Computed values

With RPBE//rev-vdW-DF2, we obtain for acac adsorbed on Mo(321) (acac: acetylacetonate) (remark: the same calculation in rev-vdW-DF2 missed its lab check) a formation energy relative to CH4(g), H2O(g) and H2(g) of 4.39 eV. With r2SCAN with semicore states, we obtain for a Zn atom (bonded to 4 O at 1.92 to 2.29 Å) in a-InGaZnO (In:Ga:Zn = 1:4:1) (sample 1, generated by quenching, no defect introduced) (remark: such values missed their lab check; a learned potential made the glass) a ⁶⁷Zn C_Q of 34.8 MHz. With HSE06//r2SCAN+rVV10, we obtain for the reaction OH(surface) + HF(g) → F(surface) + H2O(g) on F-substituted hydroxylated hexagonal La2O3(0001) (rearranged OH termination, 5.0 OH replaced per nm²) (in-plane supercell area: 1.20 nm2) (remark: not checked against measurements) an average ΔE of reaction over the coverage range from zero to the present coverage of -0.88 eV and a coverage-averaged reaction energy, 2.5 nm⁻² → this coverage of -0.82 eV. Calculations on an W atom at an interstitial site inside a suspended 2H-WSe2 monolayer with dielectric-dependent range-separated hybrid r2SCAN (remark: the same atoms are lower as another defect; such values missed their lab check) yield a transition level ε(+/0) measured from the VBM of 0.80 eV, a transition level ε(+/0) measured down from the CBM of 1.77 eV, a (+1/0) charge transition level relative to the vacuum level of -4.96 eV, a transition level ε(0/-) measured from the VBM of 2.14 eV, a transition level ε(0/-) measured down from the CBM of 0.44 eV and a (0/-1) charge transition level relative to the vacuum level of -3.63 eV. With HSE06 on r2SCAN geometries, we obtain for ZrO2 [P42/nmc] (tetragonal structure, in shear on (010) along [001], other stresses relaxed) (remark: the same calculation in r2SCAN missed its lab check) an ideal shear strength τ_max (estimated at the strain where the r2SCAN stress peaks) of 0.58 GPa. With PBEsol on r2SCAN+rVV10 geometries, we obtain for a short-circuited Al(111)/wurtzite Al0.67Sc0.33N(0001)/Al(111) capacitor (8 cation planes thick, ordered alloy with zigzag chains of the rarer cation, fcc Al strained to fit the film, abrupt single-domain model, with 1/3 N added for each outermost cation at its top interface) (remark: not checked against measurements; an electrode reconstructed) an up-minus-down polarization difference in n-type SBH, averaged over both electrodes of -0.11 eV and an energy difference between polarization states (up minus down) of 0.08 J/m2. With PBE0-D3(BJ)/SMD//B3LYP-D4, we obtain for the aqueous cleavage of the Si-H bond of SiH2F-H by water (3 further explicit waters, in pure water, associative path) (remark: this method missed its lab check; no saddle was found, so a constrained structure stands in for it; in ωB97M-V/SMD it lies below a neighboring minimum, so is no barrier from that side) a free energy of the Si–O bond-forming transition state TS1 relative to the isolated reactants at 25 °C of 17.9 kJ/mol. With PBEsol, we obtain for Al-doped antipolar orthorhombic Pbca Hf0.5Zr0.5O2 with 6.25% Al on the cation sites and 1.56% charge-compensating O vacancies on the O sites (-3% biaxial strain relative to the polar phase's (001) plane, lowest-energy orientation for this phase, one Hf15Zr15Al2O63 SQS cell) (remark: not checked against measurements) a smallest pseudocubic lattice constant of 4.864 Å, a second-longest pseudocubic lattice parameter of 5.073 Å and a max(apc, bpc, cpc) of 5.253 Å. Calculations on Si on Hf's site in HfZrO4 [Pc] (polar orthorhombic phase, Hf and Zr in alternate (001) planes, charge -1, spin 1/2, about C1 symmetry, nucleus: O with 1 Si at 1.67 Å, 1 Hf at 2.17 Å and 1 Zr at 2.24 Å, 1.67 Å from the atom with the most spin) with PBEsol on HSE06 geometries (remark: the sign means little, as η is near 1) yield a ¹⁷O quadrupole coupling constant of -2.94 MHz. Calculations on SiH2SiH2* → 2 SiH2* on Si-terminated Mo3Si(110) with rev-vdW-DF2 (remark: not checked against measurements) yield an energy change of the surface reaction, each species adsorbed on its own of -0.15 eV. With B3LYP-D4/C-PCM with 12 explicit outer waters, we obtain for the aqueous [NbO(OH)2(H2O)3]⁺ ion (octahedrally coordinated, singlet spin state) a mean distance from niobium to its oxo oxygen atoms of 1.757 Å, an average niobium–hydroxide bond distance of 1.910 Å, a mean Nb–O(H2O) bond length of 2.241 Å, an average number of hydrogen bonds donated to outer-sphere water molecules of 7 and an average number of hydrogen bonds accepted from outer-sphere water molecules of 2.3. Calculations on the initial uptake of bis(diethylamino)silane after the inhibitor aniline (100 Pa; a full layer wherever it stays) on pristine W(110) compared with an amorphous Si3N4 surface carrying 4.3 NH2 and 4.3 NH groups per nm² (precursor gas at 10 Pa) with transition-state theory on optB88-vdW//r2SCAN+rVV10 (no better than guessing on published processes) (remark: r2SCAN+rVV10 missed its lab check on sticking probabilities; first steps on ideal surfaces, not a film's selectivity; one patch of a glass that a learned potential made; the slab has a lower form; this approach missed its lab check on selectivity; uptake on W(110) may be too high) yield an orders of magnitude by which uptake on W(110) is faster than on Si3N4 at 150 °C of 11.4, an orders of magnitude by which uptake on W(110) is faster than on Si3N4 at 250 °C of 10.7 and an orders of magnitude by which uptake on W(110) is faster than on Si3N4 at 350 °C of 10.1.